Calculations on a (010)-oriented ordered Cd0.8Hg0.2S0.6Se0.4 surface [Imm2] (film thickness 10.5 Å) with r2SCAN yield an electron affinity of 4.59 eV. Calculations on a (110)-oriented BeGeSb2 surface [I-42d] (film thickness 10.3 Å) with r2SCAN (remark: doubtful: the gap is so narrow that the bands may be crossed or inverted) yield a calculated band gap of 0.13 eV. With PBEsol, we obtain for Ba5Mg4In4 [C2/m] (remark: doubtful: it relaxed to a cell whose proportions differ from the given one's by over 8%; without LO-TO splitting) a top optical phonon of 206 cm-1. Calculations on Cr substituting for V in VCo3 [Pm-3m] (1 in 8) with r2SCAN yield a lattice constant a of 3.472 Å, a mean distance from the doped site to its 12 nearest neighbours of 2.434 Å and a change in volume per atom of -0.372 %. With HSE06, we obtain for delafossite CuAlO2 [R-3m] a calculated widest gap near the Fermi level of 3.528 eV and a calculated gap between filled and empty levels of 3.528 eV. With MS-B86bl, we obtain for ordered In0.75Ga0.25Bi [P-43m] a density of states within about 0.4 eV of the Fermi level of 0.451 states/eV per atom. Calculations on a (110)-oriented BaSrPdAg surface [F-43m] (film thickness 13.5 Å) with LDA yield a work function of 2.48 eV. With HSE06, we obtain for Co5Ge3 [P63/mcm] a calculated band gap of 0.00 eV. With r2SCAN, we obtain for W5Mo2C7 [P-6m2] a lattice constant a of 2.916 Å and a lattice constant c of 19.84 Å. Calculations on a neutral Te vacancy (V_Te) (site 2 of 2) in Sc2Te3 [C2/m] (supercell of 30 atoms, under tellurium-rich conditions) with HSE06 (remark: doubtful: it includes the strain energy of another functional's geometry) yield a defect formation energy of 3.76 eV. Calculations on a Bi-for-Hf substitution (Bi_Hf) (site 3 of 5) in ordered Hf2.5Zr0.5VN4 [P4mm] (10% Bi-doped) with PBEsol (remark: doubtful) yield a density of states within about 0.4 eV of the Fermi level of 0.429 states/eV per atom, a spin polarisation near the Fermi level of 0.68 %, a net spin moment of the cell of 0.195 μB and a largest spin moment on one atom of 1.008 μB. Calculations on Ba6ScPbO2 [Fm-3m] with MACE-MPA-0 (machine-learned potential) yield a shear modulus (Hill average) of 14.20 GPa, a Young's modulus (Hill average) of 36.34 GPa, a highest zone-centre vibration of the computed cell of 215.8 cm⁻¹, an energy of mixing from Ba3ScO and Ba3PbO in the Pm-3m structure of 26.52 meV/atom, a Poisson's ratio (Hill average) of 0.280 and a longitudinal speed of sound in a polycrystal of 2.977 km/s. Calculations on a Lu-for-Sc substitution (Lu_Sc) (next to 1 Fe, 6 Sc and 7 Zn) in Sc6FeZn5 [C2/m] (substituted fraction x = 1/12) with r2SCAN+rVV10+SOC yield a substitution energy of 0.14 eV. With PBEsol, we obtain for a neutral Sr vacancy in SrRuP [P4/nmm] (24-atom cell) a density of states within about 0.4 eV of the Fermi level of 0.557 states/eV per atom. Calculations on RbSc5Te8 [C2/m] with LDA (remark: doubtful: the gap is so narrow that the bands may be inverted) yield a mean electron mass of 0.51 m_e. Calculations on AlTaNbW5 [Pm] with HSE06 yield a calculated band gap of 0.00 eV. Calculations on a neutral S vacancy (site 1 of 6) in Zn7S6Te [Cm] (42-atom cell) with HSE06 yield a mean outward shift of the defect site's first shell of neighbours of -0.203 Å and a largest shift of a host atom of 0.524 Å. With r2SCAN, we obtain for neutral interstitial Rb (Rb_i) in Rb4CuSi2O7 [P-1] (supercell of 28 atoms) a net spin moment of the cell of 1 μB and a largest spin moment on one atom of 0.613 μB. With r2SCAN, we obtain for a neutral Li vacancy (V_Li) in Li2UN2 [P-3m1] (supercell of 30 atoms) (remark: doubtful: the cell isn't fully relaxed) a density of states within about 0.4 eV of the Fermi level of 0.412 states/eV per atom, a spin polarisation near the Fermi level of 97.78 %, a net spin moment of the cell of 11 μB and a largest spin moment on one atom of 1.857 μB. With BEEF-vdW, we obtain for Mg3Pt12Au [P4/mmm] a density of states within about 0.4 eV of the Fermi level of 0.863 states/eV per atom. With r2SCAN+rVV10, we obtain for ordered ZrPtTeS0.5Se2.5 [Pm] a density of 7.075 g/cm³, a mean distance to the nearest neighbour of 2.603 Å, a lattice constant a of 6.539 Å, a lattice constant b of 3.782 Å, a lattice constant c of 11.91 Å and a β of the conventional cell of 91.27 °. With PBEsol, we obtain for a (100)-oriented ordered W0.75Mo0.25 surface [P4/nmm] (film thickness 7.9 Å) a calculated band gap of 0.00 eV. Calculations on Cu3AgNb4O12 [P1] with PBEsol+U (remark: doubtful: it includes the strain energy of another functional's geometry) yield an energy of mixing from CuNbO3 and AgNbO3 in the P21/c structure of 10.80 meV/atom. Calculations on a freestanding sheet of ZnIn2S4 [R3m] (2-layer-thick film) with HSE06+D3(BJ) (remark: doubtful: the k-points may have missed a band edge, or a crossing of bands) yield an ionization energy of 3.62 eV. Calculations on a (11-20)-oriented Ta4AuC2As surface [P-6m2] (film thickness 6.5 Å) with PBEsol yield a surface energy of 2.70 J/m2. With optB86b-vdW, we obtain for a (10-10) slab of Ca2Ag (thickness t ≈ 7 Å) a density of states within about 0.2 eV of the Fermi level of 0.904 states/eV per atom. With optB88-vdW, we obtain for a vanadium-for-W substitution (6-fold site) in W2Mo4C5Si [P3m1] (25% V-doped) a density of states within about 0.4 eV of the Fermi level of 0.401 states/eV per atom. With PBEsol, we obtain for Be2AsN3 [Cmc21] an energy of formation of -0.65 eV/atom. With r2SCAN, we obtain for a neutral Zn vacancy (V_Zn) in LaZnPS [R-3m] (32 atoms per supercell, pure elements as reference) a defect formation energy of 2.46 eV. Calculations on a Sr-for-La substitution (Sr_La) in CaLa2CoO6 [R-3] (substituted fraction x = 1/8) with HSE06 yield a density of states within about 0.4 eV of the Fermi level of 0.000 states/eV per atom, a net spin moment of the cell of 5 μB and a largest spin moment on one atom of 1.862 μB. Calculations on a neutral Cd vacancy (V_Cd) (site 1 of 4) in Cd4Zn3SeTe6 [R3m] (42 atoms per supercell, pure elements as reference) with LDA (remark: doubtful: it includes the strain energy of another functional's geometry) yield a defect formation energy of 2.41 eV. Calculations on a (100)-oriented Au2Al surface [Pnma] (film thickness 13.6 Å) with PBEsol yield a work function of 4.70 eV.